Simulation summary

We ran DFT-r2SCAN on Er3Pd8Sb4 (space group Fm-3m) (remark: 4f moments left out) and found that its total magnetic moment per atom is 0.00 μB per atom.